First-principles data

compound & symmetry & functional & result \\
\hline
CdUF6 & Fm-3m & r2SCAN+U & magnitude of the U spin magnetic moment with spin-orbit coupling 1.57 μB; total spin magnetic moment with spin-orbit coupling 1.90 μB per formula unit \\
Zr3Am4O12 & P-1 & r2SCAN meta-GGA & magnitude of the Am spin magnetic moment with spin-orbit coupling 5.15 μB \\
HfNbSn & I4mm & r2SCAN meta-GGA & magnitude of the Nb spin magnetic moment with spin-orbit coupling 0.36 μB \\
PuBiSr2O6 & C2/m & r2SCAN+U & magnitude of the Pu spin magnetic moment with spin-orbit coupling 2.65 μB \\
IrFeZr2 & P4/mmm & r2SCAN meta-GGA & magnitude of the Fe spin magnetic moment with spin-orbit coupling 1.91 μB \\
Mo2PuAgO8 & I-4 & r2SCAN meta-GGA & magnitude of the Pu spin magnetic moment with spin-orbit coupling 4.24 μB; total spin magnetic moment with spin-orbit coupling 4.87 μB per formula unit \\
Rb4Y3PuO8 & R-3m & r2SCAN+U & magnitude of the Pu spin magnetic moment with spin-orbit coupling 4.23 μB; total spin magnetic moment with spin-orbit coupling 4.85 μB per formula unit \\
Ta3CrSr4O12 & Im-3m & r2SCAN+U & magnitude of the Cr spin magnetic moment with spin-orbit coupling 2.27 μB; magnitude of the Ta spin magnetic moment with spin-orbit coupling 0.21 μB; total spin magnetic moment with spin-orbit coupling 1.11 μB per formula unit \\
MnVI4 & P2/m & r2SCAN+U+rVV10 & magnitude of the Mn spin magnetic moment with spin-orbit coupling 4.61 μB; magnitude of the V spin magnetic moment with spin-orbit coupling 2.70 μB \\
ULa3Rb4Se8 & R-3m & r2SCAN+rVV10 & magnitude of the U spin magnetic moment with spin-orbit coupling 2.53 μB \\
CuSnB2O6 & P-1 & r2SCAN meta-GGA & magnitude of the Cu spin magnetic moment with spin-orbit coupling 0.73 μB \\
PtRhMn6 & P4/mmm & r2SCAN meta-GGA & magnitude of the Rh spin magnetic moment with spin-orbit coupling 0.16 μB; total spin magnetic moment with spin-orbit coupling 7.08 μB per formula unit \\
PuK2RbF6 & P21/c & r2SCAN meta-GGA & magnitude of the Pu spin magnetic moment with spin-orbit coupling 4.21 μB; total spin magnetic moment with spin-orbit coupling 4.86 μB per formula unit \\
SrAcVO4 & I4mm & r2SCAN+U & magnitude of the V spin magnetic moment with spin-orbit coupling 1.45 μB \\
CrAgTeO6 & Cc & r2SCAN meta-GGA & magnitude of the Ag spin magnetic moment with spin-orbit coupling 0.39 μB; magnitude of the Cr spin magnetic moment with spin-orbit coupling 1.59 μB \\
TlAgMn2Br6 & C2/c & r2SCAN+U+rVV10 & magnitude of the Mn spin magnetic moment with spin-orbit coupling 4.41 μB \\